First-principles data

| formula | space group | case | functional | remark | result |
|---|---|---|---|---|---|
| clean NiSi(010) (Pnma setting, b the shortest axis) | - | Cl atom (bonded to Si of the surface) of reacted SiH3Cl (split into SiH3 (on Ni and Si) and Cl (on Si)), adsorbed at a surface density of 0.89 × 10¹⁴ per cm² | PBEsol ΔSCF on r2SCAN+rVV10 geometries | its lab check passed, but had no case like this; the thin slab distorts; the surface is metastable, as it has a lower form; other products may be lower | Cl 2p3/2 core-electron binding energy (CEBE) from E$_F$ on a scale anchored to one measured line 198.78 eV |
| H absorbed interstitially just under the (100) surface of Ir | - | H in its lowest-energy position at depths up to 2.15 Å, 1.7 atoms nm⁻² | rev-vdW-DF2 | the real surface reconstructs, unlike this one | height of the hydrogen atom over the uppermost atoms of the pristine surface -1.62 Å; nearest-neighbor H–Ir distance 1.72 Å; atoms-in-molecules (AIM) charge of hydrogen 0.03 e |
| the gas-phase dissociation CF3COOH → CF3CO + OH | - | parent molecule: trifluoroacetic acid | CCSD(T)//ωB97X-D3(BJ) | not checked against measurements | bond dissociation energy (BDE) at 0 K 4.64 eV |
| isolated slab of 6 cation layers cleaved from bulk rutile TiO$_2$ (P42/mnm) along the (100) plane | - | cell: 2×2, cell area: 54 Å², NH$_3$ uptake: 3 per face per cell | r2SCAN on r2SCAN+rVV10 geometries | not checked against measurements | surface energy per unit area (mean of both faces, relative to the crystal and free NH3 at 0 K) 0.1 J/m2; total-energy change on adsorption per NH$_3$ added to the pristine slab (negative if stabilizing) -0.979 eV |
| restructured clean m-HfO$_2$(001) after adsorption of 8.5 HF molecules per nm² | - | 1.05 nm² slab cell | HSE06//r2SCAN+rVV10 | a rebuilt layer, which a real surface needn't reach | valence band edge of the top half of the slab, referenced to the vacuum level -8.62 eV; local LUMO energy in the slab's upper half (vacuum level as zero) -2.42 eV |
| Ru(dmbd)(CO)3 adsorbed on Ru(0001) precovered with 7.5 H per nm² | - | 1.59 nm² cell, dmbd: 2,3-dimethylbutadiene | rev-vdW-DF2 | a ligand is bound by another atom than usual | shortest bond between an Ru atom of the adsorbate and an Ru atom of the surface 2.62 Å; d(C_ads–Ru_surf), shortest 2.03 Å; d(O_ads–Ru_surf), shortest 2.35 Å; longest intra-adsorbate Ru-C bond length 2.33 Å; r$_{max}$(C–C), adsorbate-internal bonds 1.51 Å; internal Ru-O bond length of the adsorbate 2.30 Å |
| polar orthorhombic (Pca21) ZrO2 with Y on 6.25% of the cation sites, Si on 3.12% of the cation sites and compensating vacancies on 1.56% of the O sites | - | stress-free, one quasi-random Zr29Y2SiO63 cell, single domain, axis 1 the long one and 3 along the polarization as counted from fluorite | DFT (LDA) | not checked against measurements | d31 2.3 pm/V; d32 -3.3 pm/V; d15 3.6 pm/V; d24 13.8 pm/V |
| reaction W((CH3)3CN)2(N(CH3)2)2* → W((CH3)3CN)2(N(CH3)2)* + N(CH3)2* on W(110) | - | - | harmonic transition-state theory on rev-vdW-DF2 | this method missed its lab check on barriers | log10 k$_{fwd}$ (s⁻¹) at 200 °C 12.0; log10 k$_{fwd}$ (s⁻¹) at 300 °C 12.3; log10 k$_{fwd}$ (s⁻¹) at 400 °C 12.6; log10 of the reverse reaction rate per site in s⁻¹ at unit coverages and 300 °C 2.4; log10 γ at 300 °C, γ = reaction probability per gas-surface collision 0.0 |
| amorphous SiO2 with 4.1 OH per nm² | - | Si atom (in C4H11OSi; bonded to O and 2 C, and to O of the surface) of the adsorbed product of the step O-H* + SiMe3(OEt) → O-SiMe2(OEt)* + CH4, coverage 0.69 per nm² | HSE06 ΔSCF on r2SCAN+rVV10 geometries | its lab check passed, but had no case like this; one small patch, and a learned potential made the glass; the surface is metastable, as it has a lower form; the product may have lower forms | Si 2p3/2 core ionization energy (relative to the vacuum level of the surface with no adsorbate, calibrated using one experimental peak) 107.31 eV; Si 2p3/2 chemical shift referenced to the substrate's own Si 2p3/2 line -1.60 eV |
| LaAu$_2$Si$_2$ | I4/mmm, no. 139 | at the r2SCAN equilibrium geometry | DFT (r2SCAN) | - | a-axis ρ₀λ figure of merit in the constant-mean-free-path approximation 18.0 ×10⁻¹⁶ Ω m²; (ρ₀λ)_c, constant mean free path 15.8 ×10⁻¹⁶ Ω m²; ρ·λ (constant-MFP model, with ρ taken as 3/Tr σ) 17.2 ×10⁻¹⁶ Ω m² |
| CHOH* dissociation to CH* + OH* on CoSi$_2$(111)-Si | - | - | optB88-vdW//rev-vdW-DF2 | the same calculation in rev-vdW-DF2 missed its lab check | E$_{TS}$ − E$_{IS}$, with the adsorbed reactant as initial state 0.43 eV |
| InGaZnO$_4$ in a low-density amorphous state at 5.53 g/cm³ | - | Zn atom (bonded to 3 O and 1 H; to 4 O without the defect; 1.55 Å from the defect) at an O vacancy holding one H (charge +1; as H on metal; the missing O was bonded to 1 In and 2 Zn; nearest metals Zn at 1.5 Å, Zn at 1.6 Å, In at 2.5 Å, Ga at 2.9 Å and Zn at 3.4 Å) | HSE06 on r2SCAN geometries | such values missed their lab check; a learned potential made the glass | C_Q (e²qQ/h) of ⁶⁷Zn -28.5 MHz |
| 2×1-reconstructed clean Si(001) | - | reaction SiH3CH3(g) → SiH2CH3* + H* (dissociative adsorption) at facing atoms of two dimer rows (bare Si and bare Si), in-plane supercell area 2.36 nm² | rev-vdW-DF2//r2SCAN+rVV10 | not checked against measurements; a state with two lone dangling bonds may have a lower, spin-polarized form | energy of reaction, from isolated reactants to product -1.71 eV |
| gaseous ZnCl(dmp) | - | name: chloro(3-dimethylaminopropyl)zinc | binary-encounter-Bethe (BEB) theory on Hartree-Fock orbitals with an ωB97M-V threshold | not checked against measurements | peak value of the total electron ionisation cross-section Q$_{ion}$ 20.5 Å²; electron energy at the ionization cross section maximum 78 eV |
| gas-phase reaction Si(CH3)2(N(CH3)2)2 + SiH(NH2)3 → SiH(CH3)2(N(CH3)2) + Si(NH2)3(N(CH3)2) | - | second reactant: a molecular model of a hydride on nitride; surface modeled: silicon nitride | transition-state theory with Eckart tunneling on ωB97M-V//ωB97X-D3(BJ) | not checked against measurements | log10 rate constant (cm3 molecule-1 s-1, 100 °C, high-P limit) -30.1; log10 rate constant (cm3 molecule-1 s-1, 200 °C, high-P limit) -27.4; log10 rate constant (cm3 molecule-1 s-1, 300 °C, high-P limit) -25.5; log10 rate constant (cm3 molecule-1 s-1, 400 °C, high-P limit) -24.2 |
| alpha-aluminum(III) oxide | R$\bar{3}$c, no. 167 | C at the O position (C$_\text{O}$), charge +3, spin 1/2, about C1 symmetry, nucleus: O with 4 Al at 1.85 to 2.00 Å, 2.51 Å from the atom with the most spin | DD-PBE0 on HSE06 geometries | - | isotropic ¹⁷O hyperfine constant A$_{iso}$ -17.7 MHz; ¹⁷O dipolar hyperfine coupling T (A∥ = a$_{iso}$ + 2T) -6.62 MHz; ¹⁷O C$_Q$ 2.79 MHz; net spin within the atom's Voronoi cell 0.039 electrons |
| tetragonal PbTiO3 | P4mm | Al on Pb's site | hybrid DFT (HSE06) | a further charge may be stable; not checked against measurements | highest stable charge state 1 e; lowest thermodynamically stable charge state 0.00 e |
| Ta$_3$Ni$_2$Si | Fd$\bar{3}$m, no. 227 | at the r2SCAN equilibrium geometry | r2SCAN + SOC + Boltzmann transport with a constant mean free path | the same calculation in r2SCAN missed its lab check; the mean Hall coefficient's sign depends on the scattering that is assumed | low-field Hall coefficient R$_0$ at T = 295 K -4.21 ×10⁻¹⁰ m³/C |
| TaAl3 | I4/mmm | cleavage on the (100) plane, D022 structure, cut between atomic planes 1.92 Å apart, with Ta and Al outermost on both sides | DFT (r2SCAN) | - | rigid-body separation energy E$_{sep}$ at a crack opening of 0.15 Å 0.117 J/m2; rigid-body separation energy E$_{sep}$ at a crack opening of 0.3 Å 0.417 J/m2; rigid-body separation energy E$_{sep}$ at a crack opening of 0.45 Å 0.831 J/m2; rigid-body separation energy E$_{sep}$ at a crack opening of 0.6 Å 1.300 J/m2; rigid-body separation energy E$_{sep}$ at a crack opening of 0.65 Å 1.461 J/m2; rigid-body separation energy E$_{sep}$ at a crack opening of 0.8 Å 1.936 J/m2 |
| Σ7 (21-30)[0001] symmetric tilt grain boundary in AlB2-type TiB2 | - | - | DFT (PBEsol) | not checked against measurements | separation work 6.31 J/m2 |
| reaction MoF5* + Si* → MoF4* + SiF* on Si-terminated hexagonal MoSi2(10-11) | - | - | RPBE//rev-vdW-DF2 | this method puts whole depositions too far uphill; the surface itself rearranges | reaction energy for separately adsorbed reactants and products -0.70 eV |
| clean Co(0001) | - | ordered monolayer of the carboxylic acid C12H24O2 (R-COOH → RCOO* + ½ H2, R = undecyl), 5.44 molecules/nm², 2 per cell | rev-vdW-DF2 | this kind of calculation missed its lab check; such changes were mostly too negative | overlayer-induced change in work function ΔW -1.62 eV |
| gas-phase ion-pair formation e⁻ + SbH2(SiMe3) → SbH2⁻ + SiMe3⁺ + e⁻ | - | - | B2GP-PLYP-D3(BJ)//ωB97X-D3(BJ) | not checked against measurements | 0 K thermochemical threshold energy 7.53 eV |
| titanium segregated at the Ru(0001)∥Ta-terminated WC-type TaN(0001) coincidence interface | - | interfacial solute density of one atom per 1.01 nm², 16:13 surface cells in coincidence at 13.9°, TaN side strained by 2.2% and 2.2% | DFT (PBEsol) | the same calculation in r2SCAN missed its lab check; an idealized interface, with no sites tried inside the TaN; the conductor would break within itself first | Rice-Wang embrittlement energy per solute atom, signed negative for embrittlers and positive for cohesion enhancers, solute ending up on the Ru fracture surface -0.33 eV |